Simulation summary

Crystal	Space group	Theory	Mean electron effective mass [m_e]
ordered Mg₀.₅Hg₀.₅F₃	R3̄, No. 148	r2SCAN	8.90
PbSn₃Cl₈	Pm3̄m, No. 221	r²SCAN+rVV10	0.48
AgPSe4	P-1	r²SCAN+rVV10	0.94
La₂SiO₅	C2/c, No. 15	r2SCAN	0.88
Ba₃Sb₄	Fdd2, No. 43	r²SCAN+rVV10	0.44
MgSeO4	Cmce	r2SCAN	0.47
C₁₇H₁₄O	P1̄, No. 2	r²SCAN+rVV10	11.00
Nb₉O₂₁(AsO₄)	C2, No. 5	r2SCAN	1.30
ordered HfSe₁.₅S₁.₅	Pm, No. 6	r²SCAN+rVV10	0.51
C₇H₁₃ClOPdS	P1̄, No. 2	r²SCAN+rVV10	6.20
Tl₂ScSbTe₄	P2/m, No. 10	r²SCAN+rVV10	0.30
CsScS2	R-3m	r²SCAN+rVV10	0.55
CaY₂ZrO₆	R3, No. 146	r2SCAN	2.10
CaU(PO₄)₂	Pnma, No. 62	r²SCAN+U	10.00
Y₂W₂O₉	Pbcn, No. 60	r2SCAN	3.20
Sc2Br3	C2/m	r²SCAN+rVV10	2.10
Cu5O2(SeO3)2Cl2	P21/c	r2SCAN	11.00
Na₅PS₄F₂	Amm2, No. 38	r2SCAN	1.10
ordered In₀.₅Ga₀.₅Te₀.₅Se₀.₅	P3m1, No. 156	r²SCAN+rVV10	0.17
ordered Bi₂Te₁.₅S₁.₅	R3m, No. 160	r²SCAN+rVV10	0.37
CaGeSeO₆	P3̄1c, No. 163	r2SCAN	0.65
AgCr₃O₈	C2/m, No. 12	r²SCAN+U	7.50
KSeF₆	R3̄m, No. 166	r2SCAN	7.20
Tl₂OsCl₄F₂	C2/m, No. 12	r²SCAN+rVV10	14.00
La4O4Te3	Amm2	r2SCAN	0.29
C₁₄H₉Cl₂N₃O₃S	P1̄, No. 2	r²SCAN+rVV10	11.00
CdPtF6	R-3	r2SCAN	2.50
Tl₂Zn₂CrSe₄	C2/m, No. 12	r²SCAN+rVV10	0.50
(CH3NH3)2NaRuBr6	C2/m	r²SCAN+rVV10	5.20
Sc₃AlO₆	Cmc2₁, No. 36	r2SCAN	3.40
RbNaZrO₃	C2/c, No. 15	r2SCAN	0.53
KSb(PO₄)₂	R3̄, No. 148	r2SCAN	1.10